DFT results

## methylated amorphous SiO2 with 2.8 × 10¹⁴ Si-CH3/cm² and 1.4 × 10¹⁴ OH/cm² (SiOCH model), tricarbonyl(trimethylenemethane)ruthenium adsorbed on a full inhibitor layer of 1,3-dimethylimidazol-2-ylidene (bound by IMe + H* → C5H9N2*; 0.7 per nm²), 1.45 nm² cell, gas at 10 Pa
transition-state theory on r²SCAN+rVV10 results
remark: not checked against measurements; one patch of a glass that a learned potential made; the slab may have a lower form; with estimated vibrations
log₁₀ of the equilibrium fractional surface coverage of the undissociated molecule at 250 °C, reactions excluded: -9.2